AgBiV4O12 (space group #2), [010] axis strained by +3%, remaining dimensions unchanged | DFT-PBE | ΔE vs. the undeformed cell: 5.661 meV atom⁻¹ | uniaxial stress (tension positive): 4.223 GPa
MgZn2O3 (space group #44), strained +5.4% in shear between [001] and [100] | rigid-ion Morse (force field) | ΔE vs. the undeformed cell: 6.959 meV atom⁻¹ | shear stress: 3.511 GPa
SiO2 (space group P6222), +1.2% biaxial strain in the (10-10) plane | non-SCC DFTB (tight binding) | ΔE vs. the undeformed cell: 2.527 meV atom⁻¹ | mean biaxial stress (tension positive): 2.585 GPa
TaSnS4, 2D form, strained -1.2% along both in-plane axes | DFT-PBE (remark: doubtful) | ΔE vs. the undeformed cell: 2.781 meV atom⁻¹
YSc4AlN6 (space group #6), strained +1.2% in shear between [001] and [010] | PET-MAD-S 1.6 (machine-learned potential) | ΔE vs. the undeformed cell: 0.675 meV atom⁻¹ | shear stress: 1.626 GPa
GeSi3O8 (space group P2/m), -3.6% uniaxial strain along [100], other dimensions held | PET-OMat-S (machine-learned potential) | ΔE vs. the undeformed cell: 13.14 meV atom⁻¹ | uniaxial stress (tension positive): -14.37 GPa
MgSnAs2 (space group R3m), -1.5% uniaxial strain along [0001] | MACE-MPA-0 (machine-learned potential) | ΔE vs. the undeformed cell: 0.911 meV atom⁻¹ | uniaxial stress (tension positive): -0.676 GPa
W2MoO9 (space group #65), (010) in-plane biaxial strain of -1% | PET-OMAD-S (machine-learned potential) | ΔE vs. the undeformed cell: 4.566 meV atom⁻¹ | mean biaxial stress (tension positive): -4.947 GPa
cubic BaZrO3 (space group #221), under uniaxial strain of +0.8% in the [111] direction | PET-OMAD-S (machine-learned potential) | ΔE vs. the undeformed cell: 0.602 meV atom⁻¹ | uniaxial stress (tension positive): 1.640 GPa
ordered Ba0.5Sr0.5Hf0.5Ti0.5O3 (space group #47), (100) in-plane biaxial strain of -2% | DFT-PBEsol | ΔE vs. the undeformed cell: 13.63 meV atom⁻¹ | mean biaxial stress (tension positive): -8.699 GPa
LiBiS2 (space group #123), (001) in-plane biaxial strain of +2.25% | DFT-PBE | ΔE vs. the undeformed cell: 8.471 meV atom⁻¹ | mean biaxial stress (tension positive): 2.695 GPa
Cd2SeTe (space group R-3m), -2.4% biaxial strain in the (0001) plane | PET-MAD-S 1.6 (machine-learned potential) | ΔE vs. the undeformed cell: 8.997 meV atom⁻¹ | mean biaxial stress (tension positive): -2.387 GPa
SnSi3CGe3 (space group #8), under uniaxial strain of -1.5% in the [010] direction | DFT-PBE | ΔE vs. the undeformed cell: 1.110 meV atom⁻¹ | uniaxial stress (tension positive): -1.184 GPa
CdZn3S4 (space group P3m1), +4.5% shear strain between [0001] and [11-20] | MACE-MPA-0 (machine-learned potential) | ΔE vs. the undeformed cell: 2.866 meV atom⁻¹ | shear stress: 0.942 GPa
GeSc2Se2Te2 (space group I-4m2), +1.6% biaxial strain in the (001) plane, other dimensions held | SevenNet-l3i5 (machine-learned potential) | ΔE vs. the undeformed cell: 5.076 meV atom⁻¹ | mean biaxial stress (tension positive): 1.813 GPa
rock-salt LaN (space group Fm-3m), +3% biaxial strain in the (001) plane, other dimensions held | DFT-r2SCAN | ΔE vs. the undeformed cell: 28.36 meV atom⁻¹ | mean biaxial stress (tension positive): 7.652 GPa
WZ InP, (0001) in-plane biaxial strain of -1% | WC | ΔE vs. the undeformed cell: 2.243 meV atom⁻¹ | mean biaxial stress (tension positive): -1.428 GPa
AuCuSn2 (space group P3m1), -1.2% biaxial strain in the (0001) plane | CHGNet 0.3.0 (machine-learned potential) | ΔE vs. the undeformed cell: 1.123 meV atom⁻¹ | mean biaxial stress (tension positive): -0.629 GPa
ordered InP0.5As0.5 (space group #115), under uniaxial strain of +3% in the [100] direction | MACE-MPA-0 (machine-learned potential) | ΔE vs. the undeformed cell: 5.144 meV atom⁻¹ | uniaxial stress (tension positive): 1.933 GPa
WPO5 (space group #62), under uniaxial strain of +2% in the [010] direction | PET-OMAD-S (machine-learned potential) | ΔE vs. the undeformed cell: 2.712 meV atom⁻¹ | uniaxial stress (tension positive): 3.065 GPa
LiIrAu (space group #74), under uniaxial strain of -1.2% in the [100] direction | PET-OMat-S (machine-learned potential) | ΔE vs. the undeformed cell: 2.293 meV atom⁻¹ | uniaxial stress (tension positive): -3.525 GPa
Sr2ZrSnO6 (space group #87), (100) in-plane biaxial strain of +0.75% | DFT-PBEsol | ΔE vs. the undeformed cell: 1.297 meV atom⁻¹ | mean biaxial stress (tension positive): 2.260 GPa
Nb4AsP3 (space group C2), -3% biaxial strain in the (001) plane, other dimensions held | PET-OMat-S (machine-learned potential) | ΔE vs. the undeformed cell: 44.37 meV atom⁻¹ | mean biaxial stress (tension positive): -15.40 GPa
MgAgAs-type TiPtGe, [001] axis strained by +2.4%, remaining dimensions unchanged | DFT-PBE | ΔE vs. the undeformed cell: 5.932 meV atom⁻¹ | uniaxial stress (tension positive): 4.540 GPa